BaInSiF in P4/nmm, No. 129 by BLYP => density of electronic states g(E) within roughly 0.2 eV on either side of the Fermi level 0.129 states/eV per atom
ScTiIrGa in P4mm by PBEsol => ΔHf -0.7 eV atom⁻¹
Hg4MgSeTe4 in R3m by PBEsol (remark: without LO-TO splitting) => top zone-centre optical mode 254 cm-1
In₃AlSb₃As in Pmm2, No. 25 by r2SCAN => volumetric mass density 5.293 g/cm^3, average distance from each atom to its closest neighbor 2.716 Å, unit-cell edge length a 4.474 Å, lattice parameter b 4.496 Å, c lattice constant 12.66 Å, mean bond length between the Sb site and its 4 nearest neighbours 2.787 Å
HgIn₂SeTe₃ in P1, No. 1 by PBEsol => polycrystalline transverse sound velocity 1.485 km s⁻¹, Debye temperature derived from elastic moduli 153.6 K
MgNiO2 in Pmmm by rigid-ion Morse (force field) => bulk elastic modulus 180 GPa
Cs₂Y₂S₃Te in P3m1, No. 156 by DD-RSH-CAM => calculated smallest direct gap 2.967 eV
Ta₂Nb₂CN in P-3m1, No. 164 by vdW-DF3-opt1 => volume 14 A^3/atom
Al3P2As in Pmm2 by r2SCAN50 => calculated energy gap 4.1 eV
Sc6Si2GeSe3 in C2/m by PBEsol => bulk elastic modulus 82 GPa
ZrCu2Hg in Fm-3m by r2SCAN => volume 16 A^3/atom
Sc-In-Al compound ScIn₂Al in P4/mmm, No. 123 by vdW-DF2 => density of electronic states g(E) within roughly 0.2 eV on either side of the Fermi level 0.528 states/eV per atom, isotropic shear modulus μ (Hill approximation) 17.63 GPa, E_VRH 46.85 GPa, stiffness matrix element C11 73.29 GPa, stiffness matrix element C12 31.11 GPa, stiffness matrix element C13 32.16 GPa
In₄GaAs₃Sb₂ in R3m, No. 160, +1.5% biaxial strain in (11-20), no Poisson relaxation by PBEsol => strain energy 4.734 meV atom⁻¹, ⟨σ∥⟩ (tension positive) 1.661 GPa
zinc-blende gallium(III) antimonide in F-43m, No. 216, under biaxial strain of +2% in the (001) plane by optB86b-vdW => calculated energy gap 0.0 eV; vs experimental value: unstrained GaSb (F-43m): band gap 0.67 eV (direct)
Zr3Al in Pmmn by optB86b-vdW (remark: doubtful: it includes the strain energy of another functional's geometry) => ΔHf -0.3 eV atom⁻¹
cubic titanium disulphide in Fd-3m, No. 227 by HSE06 => calculated smallest direct gap 0.235 eV
Ca-La-Zn compound CaLa₂Zn in P4/mmm, No. 123, under biaxial strain of +1.6% in the (100) plane by r2SCAN => c lattice constant 9.239 Å, volumetric mass density 4.589 g/cm^3, average distance from each atom to its closest neighbor 3.358 Å, minimum distance from Zn to its nearest neighbors 3.204 Å, distance from Zn to its farthest first-shell neighbor 3.204 Å, strain perpendicular to the (100) plane -1.210 %
Rb3AgI4 in Cmmm by PBEsol => isotropic shear modulus μ (Hill approximation) 5.05 GPa, E_VRH 12.87 GPa, Hill-averaged Poisson ratio 0.275, polycrystalline longitudinal sound velocity 1.970 km s⁻¹, polycrystalline transverse sound velocity 1.098 km s⁻¹
potassium sodium cesium selenide (KNaCs₂Se₂) in P4mm, No. 99 by HSE06 => calculated smallest direct gap 2.306 eV, median of the optical transition energies 5.926 eV
Cr3Si-type Nb₃Sb, under biaxial strain of +2.4% in the (110) plane by optB88-vdW => density of electronic states g(E) within roughly 0.2 eV on either side of the Fermi level 0.643 states/eV per atom, strain energy 16.43 meV atom⁻¹, ⟨σ∥⟩ (tension positive) 5.633 GPa
dinickel germanide (Ni₂Ge) in P6₃/mmc, No. 194, under biaxial strain of +2% in the (0001) plane by HSE06 => lowest zone-center optical phonon frequency (negative if imaginary) 91.63 cm-1
SnZrSiGeO₇ in P1, No. 1 by HSE03 => volume 13 A^3/atom
KSrMg4 in F-43m by MACE-MPA-0 (machine-learned potential) => volume 32 A^3/atom
Fe-Ir-Rh compound FeIr₂Rh in I-4m2, No. 119, under 6 GPa by PBEsol+DMFT => largest paramagnetic-state d-shell local moment at long times 1.748 μ_B, max. d-shell μ_inst 2.388 μ_B, m*/m_band 2.460